Computed values

When orthorhombic SbScSe3 [Fddd, orthorhombic] is calculated with r²SCAN+rVV10, the volume is 26 Å³/atom.
We ran r2SCAN on monoclinic Al11Ti5 [C2/m, monoclinic] and found that its volume is 16 Å³/atom.
We ran PBEsol on hexagonal C2Cl2PZr4 [P63/mmc, hexagonal] and found that its net magnetic moment is 0.0 μB/atom.
When the (110) surface of Zn2AsBr [I-42d] is calculated with r²SCAN+rVV10, the surface energy is 0.5 J/m2.
When rhombohedral Ho3Pt2 [R-3, rhombohedral] is calculated with r2SCAN (remark: 4f moments left out), the net magnetic moment is 0.0 μB/atom.
We ran r2SCAN on Na4GaVN4 [C2] and found that its calculated band gap is 2.0 eV.
We ran HSE06 on TlMgF3 [Pm-3m] and found that its calculated least direct gap is 5.34 eV.
We ran r²SCAN+U on Li5Mn11O24 [C2/m] and found that its volume is 10 Å³/atom.
We ran r2SCAN on La3GaOS5 [Pnma] and found that its net magnetic moment is 0.0 μB/atom.
We ran RPBE on the (010) surface of Cu3SeBr2 [Imm2] (remark: on (010), next to Cu) and found that its barrier to splitting gaseous O2 in RPBE is 1.42 eV.
We ran r2SCAN on a (121) slab of orthorhombic InSe [Pnnm, orthorhombic] and found that its surface energy is 0.5 J/m2.
When triclinic AgO4W [P-1, triclinic] (element: O) is calculated with r²SCAN+U, the energy of a vacancy of O in a face is 0.75 eV.